DFT results

Formula, Symmetry, System, Functional, Remark, Result
V3Rh5, Amm2, "neutral Rh vacancy (site 2 of 3), 32-atom cell, Rh-rich", HSE06, doubtful: it includes the strain energy of another functional's geometry, formation energy 0.02 eV
GeNi5PtSi5, "Pm, No. 6", "neutral antisite Pt on the Ni sublattice (next to 1 Ge and 5 Si), periodic cell with 24 atoms", HSE06, -, density of states within about 0.4 eV of the Fermi level 0.199 states/eV per atom
Nb6Cu7, R-3m, "(10-11) surface, 8.4 Å film", HSE06, -, density of states within about 0.2 eV of the Fermi level 0.601 states/eV per atom
Cl4Mn, "C2/c, No. 15", -, PBEsol+DMFT, -, largest lasting moment of a d shell in the paramagnet 3.143 μB; largest instantaneous moment of a d shell 3.360 μB
Ge2O6SnZn, "C2/c, No. 15", -, PBEsol, -, formation energy -1.51 eV per atom
SrRh2Sn2, I4/mmm, -, PBEsol, -, elastic constant C33 127.9 GPa; elastic constant C44 39.37 GPa; Poisson's ratio (Hill average) 0.305; longitudinal speed of sound in a polycrystal 4.167 km/s; transverse speed of sound in a polycrystal 2.205 km/s; elastic Debye temperature 261.5 K
SbTeCl, P3m1, -, HISS+SOC, -, theoretical band gap 1.44 eV
Au2Mg4Pd(0001), "R-3m, No. 166", film thickness 14.6 Å, r²SCAN, -, surface energy 0.86 J/m²
CdMg4O6Zn, "C2/m, No. 12", "neutral antisite Zn on the Mg sublattice (site 1 of 2), periodic cell with 24 atoms", evGW@r²SCAN, -, theoretical widest gap near the Fermi level 4.776 eV; theoretical gap between filled and empty levels 4.776 eV
Co7Ge3Si, "P3m1, No. 156", -, r²SCAN, "doubtful: the run may have ended in a false, metastable or unconverged electronic or spin state", density of states within about 0.4 eV of the Fermi level 0.782 states/eV per atom; spin polarisation near the Fermi level -43.40 %
Ag2CaIn(110), "Fm-3m, No. 225", film thickness 7.3 Å, PBEsol, -, surface energy 0.77 J/m²
CuGaTi2O6, R3, "Mn substituting for Cu, 1 in 4", AM05, -, net spin moment of the cell 4 μB; largest spin moment on one atom 4.261 μB